DFT results

solid V(C11H21Si2)2 (C11H21Si2 has SMILES C[Si](C)(C)c1cc[c-]([Si](C)(C)C)c1), molecular solid, C2/c, 2 f.u. per primitive cell; rev-vdW-DF2; average V–C bond length: 2.257 Å; shortest intermolecular d(C···H): 2.65 Å; minimum intermolecular H–H distance: 2.22 Å; minimum intermolecular C–C distance: 3.73 Å